First-principles data

| Crystal | Space group | Case | Theory | Result |
|---|---|---|---|---|
| Sn$_{4}$AgAu$_{2}$Co | P2/m | uniaxial [010] strain of -1% | GGA-PBEsol | net magnetic moment 0.05 μB/atom |
| tetragonal CaMnNiP₂ | I4̄m2, #119 | - | GGA-PBEsol | volume 14.2 Å³/atom |
| AlGaCu$_{2}$Se$_{4}$ | I$\bar{4}$ | - | GGA-PBEsol | lattice constant a 5.569 Å; lattice constant c 11.05 Å; density 5.227 g/cm³; mean distance to the nearest neighbour 2.397 Å; shortest distance from Cu to its first shell of neighbours 2.389 Å; longest distance from Cu to its first shell of neighbours 2.390 Å |
| CoMo$_{2}$ | Fm$\bar{3}$m | under 6 GPa pressure | EAM (force field) | volume 16.5 Å³/atom |